According to HSE06, N substituting for O (4-fold site) in Y2Zr2O7 [C2/m] (1 in 21) has a substitution energy of 5.72 eV.
At the r²SCAN level, Sc₆As₅Te [#12] shows a lattice parameter a of 6.798 Å, a lattice parameter b of 11.75 Å and a c lattice constant of 6.790 Å.
According to r²SCAN, a (100)-oriented Fe₈Zn surface [#139] (8.4 Å film) has a surface energy γ of 2.50 J/m2.
At the HSE06 level, Cd₄Mg₃ZnS₂Te₆ [#8] shows a calculated VBM–CBM gap of 1.78 eV.
At the r²SCAN level, a (100) slab of ScRhPtIn (about 11 Å thick) shows a WF of 3.98 eV.
At the PBEsol level, the (101) surface of Zr5Mo [P4/mmm] (12.7 Å film) (remark: doubtful: the cells may differ in a second way, such as a distortion that only some of them made, so their differences needn't come from the stated change) shows a WF of 3.45 eV.
At the r²SCAN level, Cu4MnTe4 [I-42m] shows a net magnetic moment μ of 0.41 μ_B/atom.
According to r²SCAN, a neutral Ge vacancy (next to 4 Ge) in Ge2C [P21] (24-atom cell) has an average outward displacement of the defect's nearest neighbors of -0.242 Å and a maximum host-atom displacement of 0.362 Å.
At the LDA level, Zr at the Ti position (ZrTi) in L12 TiRh₃ (25% Zr) shows a D(E) averaged from about 0.4 eV below to about 0.4 eV above EF of 0.880 states/eV per atom.
According to AM05, a (010)-oriented Ti₃Cu₂Al₄ surface [#12] (8.5 Å film) has a D(E) averaged from about 0.2 eV below to about 0.2 eV above EF of 0.806 states/eV per atom.
At the PBEsol level, a (11-20)-oriented Ni₂In₃ surface [#164] (8.7 Å film) shows a surface energy γ of 1.12 J/m2.
At the HSE06 level, MoPAs [#12] shows a calculated VBM–CBM gap of 0.00 eV.